Computed values

We ran SOGGA on a neutral zinc monovacancy in Ti3ZnC2 MAX phase (48-atom simulation cell) and found that its density of states within about 0.4 eV of the Fermi level is 0.528 states/eV per atom. When Sn substituting for V in CsVCl6 [F-43m] (1 in 4) is calculated with DFT (r2SCAN) (remark: doubtful: the moment doesn't fit the electron count, so bands are partly filled on this k-mesh), the net spin moment of the cell is 0.501 μB and the largest spin moment on one atom is 0.050 μB. When a (100) slab of plutonium palladium silicide (PuPd2Si2) [No. 139] (6.1 Å thin film) is calculated with DFT (PBEsol) (remark: not the ground state), the density of states within about 0.2 eV of the Fermi level is 2.056 states/eV per atom, the spin polarisation near the Fermi level is 70.55 % and the largest spin moment on one atom is 5.373 μB. When Sb substituting for Se (site 1 of 2) in a sheet of Zr3S2Se4 (1 in 12) is calculated with hybrid DFT (HSE06) (remark: doubtful: it includes the strain energy of another functional's geometry), the substitution energy is 2.99 eV. We ran DFT (PBEsol) on V4AgAuS8 [Cm] and found that its calculated band gap is 0.00 eV. We ran SG4 on a sodium atom occupying a calcium lattice site in intermetallic CaHfPd6 [No. 123] (1 out of 4) (remark: doubtful: it includes the strain energy of another functional's geometry) and found that its substitution energy is 2.14 eV. We ran r2SCAN+SOC on the (110) surface of ScPtGaAl [Cmc21] (11.5 Å film) and found that its density of states within about 0.2 eV of the Fermi level is 0.492 states/eV per atom. We ran DFT (PBEsol) on intermetallic Ba2PdSn6 [No. 164] and found that its calculated band gap is 0.00 eV.